compound & space group & method & result \\
\hline
SrC4O4 & I4/mcm & DFT (r2SCAN) & static permittivity 7 \\
Heusler GaRu$_{2}$V & - & DFT (PBEsol) & ratio of the highest to the lowest resistivity by direction 1.00; phonon-limited resistivity at 300 K along the best direction 23.13 μΩ cm; resistivity at 300 K of a square wire 8 nm wide 54.8 μΩ cm; Drude lifetime of the electrons at 300 K 28.4 fs; plasma energy in PBEsol 2.73 eV; phonon-limited resistivity at 77 K by Ziman's formula 2.81 μΩ cm \\
hexagonal CaCd$_{2}$Sb$_{2}$ & P6$_{3}$/mmc, hexagonal & r²SCAN+rVV10 & net moment 0.0 μB per atom \\
rhombohedral Ge$_{2}$O$_{3}$ & R$\bar{3}$, rhombohedral & r²SCAN+rVV10 & net moment 0.0 μB per atom \\